Task: estimate the HSE06 ΔSCF on r2SCAN geometries result for a Ga atom (neighbours O at 1.82, 1.88, 1.89 and 1.89 Å; nearest metal Ga at 3.02 Å; 2.87 Å from the defect) at interstitial H (charge +1; as a hydroxyl; nearest metals Ga at 2.4 Å, Ga at 2.5 Å, Zn at 2.6 Å, Zn at 2.7 Å and Ga at 2.9 Å) in In-Ga-Zn oxide (amorphous, 1:3:6 metal atomic ratio) (remark: not checked against measurements; a learned potential made the glass; without the cell's charged background, about 0.2 eV higher per unit of positive charge).
Answer: Ga 2p BE shift vs. mean Ga BE of the defect-free film 0.22 eV

Task: estimate the HSE06 ΔSCF on r2SCAN geometries result for a Ga atom (with a share of the trapped electrons; neighbours O at 1.89, 1.91 and 1.94 Å; nearest metal Ga at 2.72 Å; 1.71 Å from the defect) at an O vacancy (charge 0; the missing O was bonded to 2 Ga and 1 Zn; nearest metals Ga at 1.5 Å, Ga at 1.7 Å, Zn at 2.6 Å, Zn at 3.2 Å and Ga at 3.6 Å) in amorphous Ga-Zn mixed oxide with a molar Ga-to-Zn ratio of 2:1 (remark: not checked against measurements; a learned potential made the glass).
Answer: Ga 2p BE shift vs. mean Ga BE of the defect-free film -0.04 eV

Q: What does HSE06 ΔSCF give for a Ga atom (bonded to 3 N at 1.93 to 1.94 Å; 2.0 Å from the defect's centre; 3.6 Å into the GaN from the interface at the Ga face (0001) of GaN) at an N vacancy (charge +1; 4.2 Å into the GaN from the interface at the Ga face (0001) of GaN) in a stack of Al₀.₂₅Ga₀.₇₅N grown pseudomorphically on GaN(0001) (remark: atoms' shifts narrowly missed their lab check; one small model of the interface; the alloy is an ordered stand-in)?
A: The Ga 2p CLS vs. the same atom with the defect absent is 0.60 eV.

Task: estimate the r2SCAN ΔSCF result for a Ga atom (with a share of the trapped electrons; neighbours O at 1.91, 1.91 and 1.94 Å; nearest metal Ga at 2.49 Å; 1.78 Å from the defect) at an O vacancy holding one H (charge -1; as H on metal; the missing O was bonded to 2 Ga and 1 Zn; nearest metals Ga at 1.2 Å, Ga at 1.8 Å, Zn at 2.1 Å, Ga at 3.4 Å and Ga at 3.7 Å) in amorphous Ga-Zn mixed oxide with a molar Ga-to-Zn ratio of 1:1 (remark: not checked against measurements; a learned potential made the glass; metals trap two of the electrons; without the cell's charged background, about 0.2 eV higher per unit of positive charge).
Answer: Ga 2p BE shift vs. mean Ga BE of the defect-free film -0.28 eV

Q: What does PBEsol ΔSCF on r2SCAN geometries give for a substitutional S impurity at the P site next to a Ga-site vacancy in zinc-blende gallium phosphide (charge -2, atom: Ga with 1 S at 2.35 Å and 3 P at 2.36 Å, 2.3 Å from the defect) (remark: such values missed their lab check, which had only other elements; one k-point can split like atoms by about 0.3 eV)?
A: The ΔE_B(Ga 2p) relative to the perfect crystal is -0.23 eV.

Q: What does r2SCAN ΔSCF give for a Ga atom (neighbours O at 1.89, 1.93, 1.98, 1.99 and 2.00 Å; nearest metal Ga at 2.86 Å; 2.42 Å from the defect) at interstitial H (charge +1; as a hydroxyl; nearest metals Ga at 2.4 Å, In at 2.8 Å, Ga at 2.8 Å, Ga at 3.0 Å and In at 3.1 Å) in In-Ga-Zn oxide (amorphous, 1:4:1 metal atomic ratio) (remark: not checked against measurements; a learned potential made the glass; without the cell's charged background, about 0.2 eV higher per unit of positive charge)?
A: The Ga 2p BE shift vs. mean Ga BE of the defect-free film is 0.20 eV.

Q: What does r2SCAN ΔSCF give for a Ga atom (neighbours O at 1.84, 1.86 and 1.88 Å; H at 1.59 Å; nearest metal Ga at 2.97 Å; 1.59 Å from the defect) at an O vacancy holding one H (charge +1; as H on metal; the missing O was bonded to 3 Ga; nearest metals Ga at 1.9 Å, Ga at 1.9 Å, Ga at 2.6 Å, In at 3.2 Å and Ga at 3.3 Å) in amorphous In-Ga mixed oxide with a molar In-to-Ga ratio of 1:2 (remark: not checked against measurements; a learned potential made the glass; without the cell's charged background, about 0.2 eV higher per unit of positive charge)?
A: The Ga 2p BE shift vs. mean Ga BE of the defect-free film is -0.11 eV.

Task: estimate the LAK ΔSCF on r2SCAN geometries result for a Ga atom (neighbours O at 1.78, 1.85, 1.86 and 2.10 Å; nearest metal Zn at 2.91 Å; 2.61 Å from the defect) at an O vacancy (charge +2; the missing O was bonded to 1 In, 1 Ga and 1 Zn; nearest metals In at 2.1 Å, Zn at 2.3 Å, Ga at 2.6 Å, Ga at 3.7 Å and Ga at 3.9 Å) in In-Ga-Zn oxide (amorphous, 1:2:1 metal atomic ratio) (remark: not checked against measurements; a learned potential made the glass; without the cell's charged background, about 0.2 eV higher per unit of positive charge).
Answer: Ga 2p BE shift vs. mean Ga BE of the defect-free film 0.45 eV

Q: What does r2SCAN ΔSCF give for a substitutional Ga impurity at the In site next to a substitutional N impurity at the O site in bixbyite indium(III) oxide (charge +1, on the In site with 6 O at 2.13 to 2.23 Å, atom: Ga with 1 N at 1.92 Å and 5 O at 1.96 to 2.36 Å, part of the defect) (remark: such values missed their lab check, which had only other elements)?
A: The Ga 2p binding energy minus that of gallium substituting for indium in charge state 0 is 0.31 eV, the Ga 2p initial-state CLS vs. Ga_In (q = 0) is 0.43 eV and the final-state screening term in ΔE_B(Ga 2p) relative to Ga_In(q = 0) is -0.12 eV.

Q: What does r2SCAN ΔSCF give for the nearest metal to an H on metal at an O vacancy holding one H (charge +1) in amorphous In-Ga-Zn oxide (In:Ga:Zn = 1:1:4) (remark: not checked against measurements; a learned potential made the glass; without the cell's charged background, about 0.2 eV higher per unit of positive charge; some sites include a lasting rearrangement of the glass)?
A: The Ga 2p BE shift vs. the defect-free film's Ga mean (average of 8 Ga sites) is 0.35 eV, the ΔE_B(Ga 2p) relative to the Ga average in the defect-free film (minimum of 8 Ga sites) is 0.09 eV, the shift in Ga 2p core-electron binding energy (ΔCEBE) from the Ga average of the film without defects, maximum of 8 gallium sites is 0.61 eV, the Zn 2p BE shift vs. the defect-free film's Zn mean (average of 9 Zn sites) is 0.46 eV, the ΔE_B(Zn 2p) relative to the Zn average in the defect-free film (minimum of 9 Zn sites) is 0.14 eV and the shift in Zn 2p core-electron binding energy (ΔCEBE) from the Zn average of the film without defects, maximum of 9 zinc sites is 0.97 eV.

Q: What does HSE06 ΔSCF give for a Ga atom (bonded to 4 O at 1.91 to 2.08 Å and 1 N at 2.04 Å; bonded to the added N; 1.0 Å into the amorphous In3GaZn2O8 from the interface) at an O vacancy with added N (charge +1; 0.1 Å into the amorphous In3GaZn2O8 from the interface) in a stack of all-amorphous Al₂O₃-on-In₃GaZn₂O₈ stack (remark: atoms' shifts narrowly missed their lab check; one small model of the interface)?
A: The E_B − ⟨E_B⟩ for Ga 2p (average taken inside the amorphous In₃GaZn₂O₈ without the defect) is 0.58 eV.

Task: estimate the PBEsol ΔSCF on HSE06 geometries result for a Ga atom (bonded to 4 N at 1.83 to 1.94 Å; 1.8 Å from the defect's centre; 1.6 Å into the GaN from the interface at the N face (000-1) of GaN) at an N dangling bond (backed by three Ga) (charge -1; 1.0 Å into the GaN from the interface at the N face (000-1) of GaN) in a stack of SiO2 on the polar faces of GaN (remark: atoms' shifts narrowly missed their lab check; one small model of the interface).
Answer: Ga 2p CLS vs. the same atom with the defect absent -1.01 eV, Ga 2p ΔBE, initial-state part (with defect minus without, same atom) -0.96 eV and final-state contribution to the Ga 2p core-level shift relative to the same atom without the defect -0.05 eV

Task: estimate the LAK ΔSCF on r2SCAN geometries result for the nearest metal to an H on metal at interstitial H (charge -1) in amorphous In-Ga-Zn oxide (In:Ga:Zn = 3:1:2) (remark: not checked against measurements; a learned potential made the glass; without the cell's charged background, about 0.2 eV higher per unit of positive charge; some sites aren't minima in HSE06; some sites include a lasting rearrangement of the glass; most sites probably have a lower form).
Answer: Ga 2p BE shift vs. the defect-free film's Ga mean (average of 5 Ga sites) -0.04 eV, ΔE_B(Ga 2p) relative to the Ga average in the defect-free film (minimum of 5 Ga sites) -0.32 eV, shift in Ga 2p core-electron binding energy (ΔCEBE) from the Ga average of the film without defects, maximum of 5 gallium sites 0.20 eV, Zn 2p BE shift vs. the defect-free film's Zn mean (average of 13 Zn sites) 0.04 eV, ΔE_B(Zn 2p) relative to the Zn average in the defect-free film (minimum of 13 Zn sites) -0.37 eV and shift in Zn 2p core-electron binding energy (ΔCEBE) from the Zn average of the film without defects, maximum of 13 zinc sites 0.54 eV

Q: What does HSE06 ΔSCF on r2SCAN geometries give for a Ga atom (with a share of the trapped electrons; neighbours O at 1.86, 1.89 and 1.91 Å; nearest metal Ga at 2.38 Å; 1.63 Å from the defect) at an O vacancy holding one H (charge -1; as H on metal; the missing O was bonded to 1 In and 2 Ga; nearest metals Ga at 1.4 Å, Ga at 1.6 Å, In at 2.4 Å, Ga at 2.8 Å and Ga at 3.4 Å) in amorphous In-Ga mixed oxide with a molar In-to-Ga ratio of 1:5 (remark: not checked against measurements; a learned potential made the glass; metals trap two of the electrons, and in HSE06 such forms are almost never as stable as charge +1; without the cell's charged background, about 0.2 eV higher per unit of positive charge)?
A: The Ga 2p BE shift vs. mean Ga BE of the defect-free film is -0.66 eV.

Task: estimate the LAK ΔSCF on r2SCAN geometries result for a metal with a share of the trapped electrons at an O vacancy holding one H (charge -1; with two electrons trapped on metals) in amorphous In-Ga-Zn oxide (In:Ga:Zn = 4:2:3) (remark: not checked against measurements; a learned potential made the glass; without the cell's charged background, about 0.2 eV higher per unit of positive charge; most sites may ionize in a larger cell; some sites include a lasting rearrangement of the glass; most sites are probably less stable than at charge +1).
Answer: Ga 2p BE shift vs. the defect-free film's Ga mean (average of 5 Ga sites) -0.52 eV, ΔE_B(Ga 2p) relative to the Ga average in the defect-free film (minimum of 5 Ga sites) -0.68 eV, shift in Ga 2p core-electron binding energy (ΔCEBE) from the Ga average of the film without defects, maximum of 5 gallium sites -0.21 eV, In 3d BE shift vs. the defect-free film's In mean (average of 27 In sites) -0.44 eV, ΔE_B(In 3d) relative to the In average in the defect-free film (minimum of 27 In sites) -1.05 eV and shift in In 3d core-electron binding energy (ΔCEBE) from the In average of the film without defects, maximum of 27 indium sites 0.19 eV

Q: What does r2SCAN ΔSCF give for a Ga atom (neighbours O at 1.80, 1.81, 1.85 and 1.91 Å; nearest metal Ga at 2.85 Å; 2.44 Å from the defect) at interstitial H (charge +1; as a hydroxyl; nearest metals Ga at 2.4 Å, Ga at 2.5 Å, Ga at 2.5 Å, Zn at 2.6 Å and In at 3.1 Å) in In-Ga-Zn oxide (amorphous, 1:3:2 metal atomic ratio) (remark: not checked against measurements; a learned potential made the glass; without the cell's charged background, about 0.2 eV higher per unit of positive charge)?
A: The Ga 2p BE shift vs. mean Ga BE of the defect-free film is 0.33 eV.

Task: estimate the HSE06 ΔSCF on r2SCAN geometries result for a Ga atom (neighbours O at 1.87, 1.94, 1.95, 1.96 and 2.06 Å; nearest metal Ga at 2.77 Å) in In-Ga-Zn oxide (amorphous, 1:1:2 metal atomic ratio) (defect-free, melt-quenched sample 8) (remark: not checked against measurements; a learned potential made the glass).
Answer: Ga 2p BE shift vs. mean Ga BE of the defect-free film -0.01 eV

Task: estimate the r2SCAN ΔSCF on HSE06 geometries result for a Ga atom (bonded to 4 N at 1.93 to 1.95 Å; 3.0 Å from the defect's centre; 3.3 Å into the Al0.25Ga0.75N from the interface at the metal face (0001) of Al0.25Ga0.75N) at interstitial H (charge +1; 1.4 Å into the Al0.25Ga0.75N from the interface at the metal face (0001) of Al0.25Ga0.75N) in a stack of Al₀.₂₅Ga₀.₇₅N/Si₃N₄ heterostructure formed on the polar surfaces of Al₀.₂₅Ga₀.₇₅N (remark: atoms' shifts narrowly missed their lab check; one small model of the interface).
Answer: Ga 2p CLS vs. the same atom with the defect absent 0.39 eV

Task: estimate the r2SCAN ΔSCF result for a Ga atom (neighbours O at 1.85, 1.86, 1.89 and 1.92 Å; nearest metal Ga at 2.80 Å; 3.62 Å from the defect) at interstitial H (charge +1; as a hydroxyl; nearest metals Ga at 2.3 Å, Ga at 2.3 Å, Ga at 2.5 Å, Ga at 2.5 Å and Ga at 3.1 Å) in amorphous Ga₂O₃ (a-Ga₂O₃) (remark: not checked against measurements; a learned potential made the glass; without the cell's charged background, about 0.2 eV higher per unit of positive charge).
Answer: Ga 2p BE shift vs. mean Ga BE of the defect-free film 0.15 eV

Q: What does r2SCAN ΔSCF give for a substitutional Ga impurity at the Hf site next to a substitutional Y impurity at the Zr site in HZO (HfZrO₄) (Pc, No. 7) (polar orthorhombic phase, Hf and Zr in alternate (001) planes, charge 0, atom: Ga with 6 O at 1.87 to 2.30 Å, part of the defect) (remark: such values missed their lab check, which had only other elements)?
A: The Ga 2p binding energy minus that of gallium substituting for hafnium in charge state -1 is 0.31 eV, the Ga 2p initial-state CLS vs. Ga_Hf (q = -1) is 0.27 eV and the final-state screening term in ΔE_B(Ga 2p) relative to Ga_Hf(q = -1) is 0.04 eV.

Q: What does r2SCAN ΔSCF on HSE06 geometries give for a Ga atom (bonded to 4 O at 1.80 to 1.93 Å; 3.7 Å from the defect's centre; 0.9 Å into the amorphous HfO2 from the interface) at N on O's site with added H (charge +6; 1.2 Å into the amorphous In3GaZn2O8 from the interface) in a stack of all-amorphous HfO₂-on-In₃GaZn₂O₈ stack (remark: atoms' shifts narrowly missed their lab check; one small model of the interface; includes a wider rearrangement of the stack; atoms move off their sites)?
A: The Ga 2p CLS vs. the same atom with the defect absent is 1.07 eV.

Task: estimate the LAK ΔSCF on r2SCAN geometries result for a Ga atom (with a share of the trapped electrons; neighbours O at 1.92, 1.94 and 2.04 Å; nearest metal In at 2.76 Å; 1.43 Å from the defect) at an O vacancy with one H 2.8 Å away (charge -1; as H on metal; the missing O was bonded to 3 In and 1 Ga; the metals nearest to the vacant site are Ga at 1.4 Å, In at 2.0 Å, In at 2.5 Å, In at 3.6 Å and Ga at 3.9 Å) in In-Ga-Zn oxide (amorphous, 3:1:1 metal atomic ratio) (remark: not checked against measurements; a learned potential made the glass; metals trap two of the electrons, and in HSE06 such forms are almost never as stable as charge +1; without the cell's charged background, about 0.2 eV higher per unit of positive charge).
Answer: Ga 2p BE shift vs. mean Ga BE of the defect-free film -0.02 eV

Task: estimate the r2SCAN ΔSCF result for a Ga atom (neighbours O at 1.86, 1.95, 1.98 and 2.25 Å; H at 1.55 Å; nearest metal Ga at 3.02 Å; 1.55 Å from the defect) at an O vacancy holding one H (charge -1; as H on metal; the missing O was bonded to 3 Ga; nearest metals Ga at 1.9 Å, Ga at 2.0 Å, Ga at 2.5 Å, Ga at 2.9 Å and Zn at 3.0 Å) in amorphous Ga-Zn mixed oxide with a molar Ga-to-Zn ratio of 5:1 (remark: not checked against measurements; a learned potential made the glass; metals trap two of the electrons; includes a lasting rearrangement of the glass; without the cell's charged background, about 0.2 eV higher per unit of positive charge).
Answer: Ga 2p BE shift vs. mean Ga BE of the defect-free film -0.18 eV

Q: What does HSE06 ΔSCF on r2SCAN geometries give for a Ga atom (neighbours O at 1.77, 1.83, 1.86 and 1.88 Å; nearest metal Ga at 3.03 Å; 2.3 Å from the defect) at interstitial H (charge +1; as a hydroxyl; nearest metals Ga at 2.3 Å, Zn at 2.5 Å, In at 2.6 Å, Ga at 3.0 Å and In at 3.2 Å) in In-Ga-Zn oxide (amorphous, 2:3:1 metal atomic ratio) (remark: not checked against measurements; a learned potential made the glass; without the cell's charged background, about 0.2 eV higher per unit of positive charge)?
A: The Ga 2p BE shift vs. mean Ga BE of the defect-free film is 0.12 eV.

Q: What does HSE06 ΔSCF on r2SCAN geometries give for a Ga atom (with a share of the trapped electrons; neighbours O at 1.89 and 1.95 Å; H at 1.62 Å; nearest metal In at 2.61 Å; 1.59 Å from the defect) at an O vacancy with one H 2.6 Å away (charge -1; as H on metal; the missing O was bonded to 1 In, 1 Ga and 1 Zn; the metals nearest to the vacant site are In at 1.5 Å, Ga at 1.6 Å, Ga at 2.6 Å, Ga at 3.5 Å and Ga at 3.6 Å) in amorphous InGaZnO4 (remark: not checked against measurements; a learned potential made the glass; the structure isn't a minimum in HSE06; metals trap two of the electrons, and in HSE06 such forms are almost never as stable as charge +1; without the cell's charged background, about 0.2 eV higher per unit of positive charge)?
A: The Ga 2p BE shift vs. mean Ga BE of the defect-free film is -0.58 eV.

Q: What does r2SCAN ΔSCF on HSE06 geometries give for a Ga atom (bonded to 4 O at 1.77 to 1.94 Å; 2.7 Å from the defect's centre; 0.5 Å into the amorphous InGaZnO4 from the interface) at an O vacancy (charge +2; 0.2 Å into the amorphous InGaZnO4 from the interface) in a stack of all-amorphous Al₂O₃-on-InGaZnO₄ stack (remark: atoms' shifts narrowly missed their lab check; one small model of the interface; includes a wider rearrangement of the stack; not converged with the cell's size)?
A: The Ga 2p CLS vs. the same atom with the defect absent is 0.89 eV.

Q: What does r2SCAN ΔSCF give for a random atom in In-Ga-Zn oxide (amorphous, 2:1:3 metal atomic ratio) (free of defects) (remark: not checked against measurements; a learned potential made the glass)?
A: The average Ga 2p binding energy shift of 14 sites with respect to the Ga average in the defect-free film is 0.02 eV, the lowest Ga 2p core-level shift among 14 sites, relative to the mean Ga 2p binding energy of the defect-free film is -0.30 eV, the ΔBE(Ga 2p) relative to the Ga mean in the defect-free film (max of 14 sites) is 0.33 eV, the 1-standard-deviation spread of the Ga 2p XPS chemical shift over 14 sites is 0.20 eV, the mean Ga 2p core-level binding-energy shift over the 9 sites bonded to 4 O (relative to the Ga mean in the defect-free film) is 0.09 eV and the mean Ga 2p core-level binding-energy shift over the 5 sites bonded to 5 O (relative to the Ga mean in the defect-free film) is -0.09 eV.

Task: estimate the PBEsol ΔSCF on r2SCAN geometries result for Ga on Al's site next to Si on Al's site in α-Al2O3 (R-3c) (charge +1, atom: Ga with 6 O at 1.88 to 2.18 Å, part of the defect) (remark: such values missed their lab check, which had only other elements).
Answer: Ga 2p binding energy minus that of gallium substituting for aluminum in charge state 0 0.44 eV

Q: What does r2SCAN ΔSCF give for a Ga atom (neighbours O at 1.85, 1.90 and 1.98 Å; H at 1.57 Å; nearest metal Ga at 3.10 Å; 1.57 Å from the defect) at interstitial H (charge -1; as H on metal; nearest metals Ga at 1.6 Å, In at 2.5 Å, In at 2.8 Å, In at 3.0 Å and Ga at 3.2 Å) in amorphous In-Ga mixed oxide with a molar In-to-Ga ratio of 2:1 (remark: not checked against measurements; a learned potential made the glass; usually not the lowest form at this charge; without the cell's charged background, about 0.2 eV higher per unit of positive charge)?
A: The Ga 2p BE shift vs. mean Ga BE of the defect-free film is -0.32 eV.

Q: What does HSE06 ΔSCF give for a Ga atom (bonded to 3 N at 1.99 to 2.12 Å and 1 Al at 2.76 Å; 1.8 Å from the defect's centre; 3.3 Å into the Al0.25Ga0.75N from the interface at the Ga face (0001) of Al0.25Ga0.75N) at an N vacancy (charge -1; 4.0 Å into the Al0.25Ga0.75N from the interface at the Ga face (0001) of Al0.25Ga0.75N) in a stack of Al₀.₂₅Ga₀.₇₅N(0001)–Al₂O₃ interface structure (remark: atoms' shifts narrowly missed their lab check; one small model of the interface; the glass has partly ordered)?
A: The Ga 2p CLS vs. the mean BE in the defect-free Al₀.₂₅Ga₀.₇₅N interior is -1.02 eV.

Task: estimate the HSE06 ΔSCF on r2SCAN geometries result for the metal atom (of those within 4 Å) whose 1s level changes most at an O vacancy (charge +2) in In-Ga-Zn oxide (amorphous, 2:1:1 metal atomic ratio) (remark: not checked against measurements; a learned potential made the glass; without the cell's charged background, about 0.2 eV higher per unit of positive charge; most sites include a lasting rearrangement of the glass).
Answer: Ga 2p BE shift vs. the defect-free film's Ga mean (average of 5 Ga sites) 0.42 eV, ΔE_B(Ga 2p) relative to the Ga average in the defect-free film (minimum of 5 Ga sites) -0.15 eV and shift in Ga 2p core-electron binding energy (ΔCEBE) from the Ga average of the film without defects, maximum of 5 gallium sites 0.98 eV

Task: estimate the r2SCAN ΔSCF on HSE06 geometries result for a Ga atom (bonded to 3 N at 2.05 to 2.08 Å and 1 Hf at 2.96 Å; 3.8 Å from the defect's centre; 0.6 Å into the GaN from the interface at the Ga face (0001) of GaN) at an O vacancy (charge 0; 2.5 Å into the amorphous HfO2 from the interface at the Ga face (0001) of GaN) in a stack of HfO2 on GaN(0001) (remark: atoms' shifts narrowly missed their lab check; one small model of the interface; atoms move off their sites).
Answer: Ga 2p CLS vs. the same atom with the defect absent -1.15 eV